Crystal  System  Method  Remark  Result
amorphous InGaZnO4  In atom (neighbours O at 2.07, 2.11, 2.19, 2.27, 2.28 and 2.33 Å; nearest metal Zn at 2.99 Å; 6.43 Å from the defect) at an O vacancy holding one H (charge 0; as H on metal; the missing O was bonded to 1 In, 2 Ga and 1 Zn; nearest metals Ga at 1.8 Å, Zn at 2.1 Å, In at 2.3 Å, Ga at 2.4 Å and In at 3.3 Å)  HSE06 on r2SCAN geometries  a learned potential made the glass; it may ionize in a larger cell; this form is never the stable one in HSE06  s-projected atomic spin population (PAW sphere) 0.002 electrons; on-site p spin magnetisation within the PAW radius 0.000 electrons; atomic d spin population ρd within the PAW radius 0.000 electrons
In-Ga-Zn oxide (amorphous, 1:1:2 metal atomic ratio)  H atom (neighbours Zn at 1.63 Å (which has 2 O), Ga at 1.77 Å (4 O); nearest O at 2.38 and 2.54 Å) at an O vacancy with one H 2.1 Å away (charge 0; as H on metal; the missing O was bonded to 1 In, 1 Ga and 2 Zn; the metals nearest to the vacant site are Zn at 1.6 Å, Zn at 1.9 Å, In at 2.2 Å, Ga at 3.0 Å and Ga at 3.5 Å)  r2SCAN meta-GGA  a learned potential made the glass; it may ionize in a larger cell; this form is never the stable one in HSE06  s-projected atomic spin population (PAW sphere) 0.023 electrons
amorphous Ga-Zn-O with Ga:Zn = 5:1  Ga atom (neighbours O at 1.87, 1.88, 1.90, 1.95 and 2.25 Å; nearest metal Ga at 2.89 Å; 2.99 Å from the defect) at an O vacancy with one H 2.9 Å away (charge 0; as H on metal; the missing O was bonded to 3 Ga; the metals nearest to the vacant site are Ga at 1.7 Å, Ga at 1.8 Å, Ga at 2.2 Å, Ga at 3.4 Å and Ga at 3.4 Å)  HSE06 on r2SCAN geometries  a learned potential made the glass; this form is never the stable one in HSE06  s-projected atomic spin population (PAW sphere) 0.004 electrons; on-site p spin magnetisation within the PAW radius 0.005 electrons; atomic d spin population ρd within the PAW radius 0.001 electrons
amorphous Ga-Zn-O with Ga:Zn = 1:2  Zn atom (neighbours O at 1.87 and 1.88 Å; nearest metal Zn at 2.59 Å; 2.51 Å from the defect) at an O vacancy holding one H (charge 0; as H on metal; the missing O was bonded to 1 Ga and 3 Zn; nearest metals Ga at 2.0 Å, Zn at 2.0 Å, Zn at 2.5 Å, Zn at 2.5 Å and Zn at 2.8 Å)  LAK on r2SCAN geometries  a learned potential made the glass; this form is never the stable one in HSE06  s-projected atomic spin population (PAW sphere) 0.071 electrons; on-site p spin magnetisation within the PAW radius 0.064 electrons; atomic d spin population ρd within the PAW radius 0.012 electrons
amorphous Ga-Zn-O with Ga:Zn = 1:5  O atom (neighbours Zn at 1.82 Å (which has 3 O), Zn at 1.94 Å (4 O), Zn at 1.94 Å (4 O); 3.07 Å from the defect) at an O vacancy with one H 2.4 Å away (charge 0; as H on metal; the missing O was bonded to 1 Ga and 3 Zn; the metals nearest to the vacant site are Ga at 1.7 Å, Zn at 2.1 Å, Zn at 2.1 Å, Zn at 2.5 Å and Ga at 3.2 Å)  HSE06 on r2SCAN geometries  a learned potential made the glass; this form is never the stable one in HSE06  s-projected atomic spin population (PAW sphere) 0.004 electrons; on-site p spin magnetisation within the PAW radius 0.045 electrons
In-Ga-Zn oxide (amorphous, 4:1:1 metal atomic ratio)  H atom (neighbours Zn at 1.75 Å (which has 4 O), Ga at 1.80 Å (4 O), In at 2.40 Å (4 O); nearest O at 2.52 and 2.55 Å) at an O vacancy with one H 3.5 Å away (charge 0; as H on metal; the missing O was bonded to 2 In, 1 Ga and 1 Zn; the metals nearest to the vacant site are Zn at 1.9 Å, In at 1.9 Å, Zn at 2.7 Å, In at 2.7 Å and In at 3.5 Å)  LAK on r2SCAN geometries  a learned potential made the glass; it may ionize in a larger cell; this form is never the stable one in HSE06  s-projected atomic spin population (PAW sphere) 0.008 electrons
In-Ga-Zn oxide (amorphous, 4:2:3 metal atomic ratio)  In atom (neighbours O at 2.14, 2.15, 2.18, 2.23, 2.23 and 2.37 Å; nearest metal Zn at 3.02 Å; 4.8 Å from the defect) at an O vacancy with one H 2.8 Å away (charge 0; as H on metal; the missing O was bonded to 2 In and 1 Ga; the metals nearest to the vacant site are Ga at 1.8 Å, Ga at 2.3 Å, In at 2.4 Å, Zn at 2.5 Å and In at 2.9 Å)  LAK on r2SCAN geometries  a learned potential made the glass; it may ionize in a larger cell; this form is never the stable one in HSE06  s-projected atomic spin population (PAW sphere) 0.003 electrons; on-site p spin magnetisation within the PAW radius 0.002 electrons; atomic d spin population ρd within the PAW radius 0.001 electrons
In-Ga-Zn oxide (amorphous, 3:2:1 metal atomic ratio)  Ga atom (neighbours O at 1.80, 1.89 and 1.90 Å; nearest metal Zn at 2.66 Å; 1.83 Å from the defect) with the most spin in its sphere at an O vacancy with one H 3.4 Å away (charge 0; as H on metal; the missing O was bonded to 1 Ga and 3 Zn; the metals nearest to the vacant site are Zn at 1.7 Å, Ga at 1.8 Å, Zn at 2.0 Å, In at 3.2 Å and Ga at 3.5 Å)  HSE06 on r2SCAN geometries  a learned potential made the glass; this form is never the stable one in HSE06  s-projected atomic spin population (PAW sphere) 0.091 electrons; on-site p spin magnetisation within the PAW radius 0.119 electrons; atomic d spin population ρd within the PAW radius 0.012 electrons